DFT results

LAK gives AlSnMg6 [P4/mmm] (lattice parameters set to Mg6GaAl values) a N(E) within ~0.2 eV of EF of 0.384 states/eV per atom.
r2SCAN-L predicts that TaTiBa2O6 [Fm-3m] has a N(E) within ~0.2 eV of EF of 0.238 states/eV per atom.
vdW-DF2 gives HfPdAg [I4mm] (-0.5% uniaxial strain along [110]) a N(E) within ~0.2 eV of EF of 0.463 states/eV per atom, a Fermi-surface average of vF of 4.763 10⁵ m/s, a strain energy of 0.261 meV atom⁻¹ and a uniaxial normal stress (compression negative) of -0.879 GPa.
PBEsol gives GaAu4Ca2Ge3 [P-4m2] (uniaxial strain ∥ [001]: +0.5%) a N(E) within ~0.2 eV of EF of 0.401 states/eV per atom, a strain energy of 0.129 meV atom⁻¹ and a uniaxial normal stress (compression negative) of 0.433 GPa.
HSE06 predicts that Mo5WN3 [P3m1] (+3% biaxial strain in (0001), no Poisson relaxation) has a N(E) within ~0.2 eV of EF of 0.417 states/eV per atom, a strain energy of 50.54 meV atom⁻¹ and an average in-plane stress (tensile positive) of 21.33 GPa.
HSE12s gives Ni6BBi2 [Fm-3m] a N(E) within ~0.2 eV of EF of 0.381 states/eV per atom.
r²SCAN predicts that Ir2Mo5Ti [P-4m2] (uniaxial strain ∥ [100]: +1.5%) has a N(E) within ~0.2 eV of EF of 0.942 states/eV per atom, a strain energy of 4.398 meV atom⁻¹ and a uniaxial normal stress (compression negative) of 6.330 GPa.
r2SCAN+rVV10 gives PdMoTe4 [Cm] a N(E) within ~0.2 eV of EF of 0.484 states/eV per atom.
r2SCAN+rVV10+SOC gives La2Au6Al [P-3m1] (+1.6% uniaxial strain along [0001], other dimensions held) a N(E) within ~0.2 eV of EF of 0.428 states/eV per atom.
rMS-RPBEl predicts that Au2Pd7 [P-31m] has a N(E) within ~0.2 eV of EF of 1.505 states/eV per atom.
LDA predicts that V2Co [P-3m1] has a N(E) within ~0.2 eV of EF of 1.333 states/eV per atom, an electron spin polarization in an energy window around EF of 29.98 % and a maximum local spin moment of 0.626 μB.
optB88-vdW gives Pb2In2S3Po2 [P-3m1] a N(E) within ~0.2 eV of EF of 0.121 states/eV per atom.